crystal & space group & system & method & remark & result \\
\hline
monoclinic O$_{2}$Zr & - & pair made of substitutional Ti on the Zr site and substitutional Hf on the Zr site, charge -2, spin 1, about C1 symmetry, nucleus: Hf with 7 O at 2.08 to 2.27 Å, part of the defect, 3.4 Å from the atom with the most spin & PBEsol on HSE06 geometries & hardly checked against measurements for such a metal; the isotropic part lacks core polarization & isotropic ¹⁷⁷Hf hyperfine coupling a 5.03 MHz; axial ¹⁷⁷Hf hyperfine coupling b (A∥ = a + 2b) -0.15 MHz \\
net reaction WOF$_{4}$ (gas) + 2 H$_{2}$O (gas) ⟶ W (solid) + 3/2 O$_{2}$ (gas) + 4 HF (gas) & - & - & ωB97M-V with measured sublimation enthalpies & this method missed its lab check & reaction enthalpy at 298 K 8.64 eV \\
alpha-Al2O3 & R-3c & C on O's site next to Y on Al's site, charge +1, spin 1/2, about C1 symmetry, nucleus: Al with 6 O at 1.84 to 1.97 Å, 2.88 Å from the atom with the most spin & DD-PBE0 on HSE06 geometries & a lower, rearranged state exists & quadrupole coupling eQVzz/h of ²⁷Al 4.40 MHz; net spin on the atom (in its Voronoi cell) 0.006 electrons \\
Nb(CH$_{3}$)$_{3}$Cl$_{2}$* → Nb(CH$_{2}$)(CH$_{3}$)$_{2}$Cl$_{2}$* + H* over Si-terminated NbSi$_{2}$(10$\bar{1}$2) in the presence of 6.5 CH$_{3}$ per nm² & - & 1.53 nm² cell & RPBE//rev-vdW-DF2 & the barrier may be far too high, as the path may not begin at the reactant's lowest pose; the saddle has no imaginary mode on a rigid slab; the surface itself rearranges; the layer rearranges into a higher form than its reference, and a lower one may exist; may include a further rebuilding of the surface; it binds differently on the clean surface & energy of the transition state less that on the clean surface, both relative to the gas 2.58 eV \\
m-HfO$_{2}$ & - & substitutional Ag on the Hf site, charge +2, spin 1/2, about C1 symmetry, nucleus: Ag with 6 O at 1.95 to 2.10 Å, part of the defect, 2.84 Å from the atom with the most spin & r2SCAN on HSE06 geometries & - & net spin on the atom (in its Voronoi cell) -0.003 electrons \\
cubic Mo & Im$\bar{3}$m & adsorbed atomic Br on the (110) surface, unreconstructed, with the step along [1-11], on the vicinal (5 4 -1) surface with terraces 11.5 Å wide, one Br per 8.1 Å of step, with Br in the terrace's middle, bonded to 3 Mo of the terrace & DFT-PBEsol & - & height above the unrelaxed terrace 1.99 Å; shortest Br-Mo distance 2.62 Å \\
amorphous Ga-Zn oxide (Ga:Zn = 1:2) & - & O atom (bonded to 1 Ga and 2 Zn; 3.18 Å from the defect) at interstitial H (charge -1; as H on metal; nearest metals Zn at 1.6 Å, Zn at 2.0 Å, Zn at 2.7 Å, Zn at 2.9 Å and Zn at 3.0 Å) & DFT (r2SCAN) & not checked against measurements; a learned potential made the glass; usually not the lowest form at this charge; includes a lasting rearrangement of the glass; without the cell's charged background, about 0.2 eV higher per unit of positive charge; with the core hole its sign may differ & initial-state O 1s binding-energy shift (relative to its element's mean in the defect-free film) -0.04 eV; initial-state O 1s binding-energy shift (relative to the same atom without the defect) 0.16 eV \\
the gas-phase dissociative ionization e⁻ + ZrCl2(NMe2)2 → ZrCl2(NMe2) + NMe2⁺ (rearranged) + 2 e⁻ & - & - & r2SCAN-D4//ωB97X-D3(BJ) & not checked against measurements & thermochemical threshold energy at 0 K 9.59 eV \\
cleavage of the Si-H bond of SiH$_{2}$(GeH$_{3}$)-H (a cluster model of SiGe) by OH⁻ with N(CH$_{3}$)$_{4}$⁺ in aqueous solution & - & 3 further explicit waters, etchant at 1 mol/L, its parts already together, associative path & LC-ωPBE-D3(BJ)/SMD//B3LYP-D4 & this method missed its lab check; the change with temperature is unreliable & log10 of the Eyring rate per bond in s⁻¹ (80 °C, 1 mol/L of preassociated etchant) 0.1 \\
beta-Si3N4 & P63/m & Pb on Si's site, neutral, 1e20 defects/cm³, averaged over directions & r2SCAN + T-matrix and Boltzmann transport & this method missed its lab check; this method makes the pure crystal's conductivity far too high; a defect's relative effect may be much too large & reduction of the lattice thermal conductivity at 300 K 74 % \\
gaseous NbCl4(NCO) & - & name: tetrachloro(isocyanato)niobium & binary-encounter-Bethe (BEB) theory on G0W0 levels//ωB97X-D3(BJ) & not checked against measurements & peak total electron-impact ionization cross section 22.2 Å²; electron energy at the peak of the ionization cross section 74 eV \\
a-InGaZnO (In:Ga:Zn = 1:3:2) & - & O atom (neighbours Ga at 1.79 Å (which has 4 O), Zn at 1.93 Å (5 O), In at 2.02 Å (4 O); 2.49 Å from the defect) at an O vacancy with one H 2.4 Å away (charge 0; as H on metal; the missing O was bonded to 2 In, 1 Ga and 1 Zn; the metals nearest to the vacant site are In at 2.0 Å, In at 2.1 Å, Ga at 2.2 Å, Zn at 2.5 Å and Zn at 3.6 Å) & DFT (r2SCAN) & a learned potential made the glass; this form is never the stable one in HSE06 & net s spin on the atom (in its PAW sphere) 0.003 electrons; net p spin on the atom (in its PAW sphere) 0.051 electrons \\
zinc-blende GaAs & F-43m & B on Ga's site next to a vacancy of Ga, charge -1, spin 1, about Cs symmetry, nucleus: As with 4 Ga at 2.45 to 2.48 Å, 4.07 Å from the atom with the most spin, mean of 2 alike & DD-PBE0 on HSE06 geometries & the isotropic part lacks core polarization & isotropic ⁷⁵As hyperfine coupling a 5.58 MHz; axial ⁷⁵As hyperfine coupling b (A∥ = a + 2b) 8.14 MHz \\
rock-salt MgO & - & substitutional Ag on the Mg site, charge +1, spin 1, about Oh symmetry, nucleus: Mg with 6 O at 2.08 to 2.13 Å, 3.01 Å from the atom with the most spin, mean of 12 alike & hybrid DFT (HSE06) & the isotropic part lacks core polarization & isotropic ²⁵Mg hyperfine coupling a 0.52 MHz; axial ²⁵Mg hyperfine coupling b (A∥ = a + 2b) -0.09 MHz \\
wurtzite AlN & - & substitutional W on the Al site, charge -1, spin 2, about Cs symmetry, nucleus: Al with 4 N at 1.85 to 1.91 Å, 3.07 Å from the atom with the most spin & hybrid DFT (HSE06) & sensitive to the k-mesh; the isotropic part lacks core polarization & isotropic ²⁷Al hyperfine coupling a 8.13 MHz; axial ²⁷Al hyperfine coupling b (A∥ = a + 2b) 0.79 MHz \\
peroxyacetic acid oxidation of the Ge-Ge bond in GeH(GeH$_{3}$)(SiH$_{3}$)-GeH$_{3}$, a cluster model of SiGe, in water & - & 3 further explicit waters, etchant at 1 mol/L, one-step oxidation & ωB97M-V/SMD//B3LYP-D4 & this method missed its lab check; B3LYP-D4 and ωB97M-V disagree, so the saddle may be misplaced; probably too high, as this functional overestimates saddles with a long O-O bond; ωB97M-V's barriers for Ge and SiGe are far above those from measured etch rates & log10 of the Eyring rate per bond in s⁻¹ (25 °C, 1 mol/L of etchant) -13.6; log10 of the second-order Eyring rate constant per bond in L mol⁻¹ s⁻¹ (25 °C, dilute limit) -13.6 \\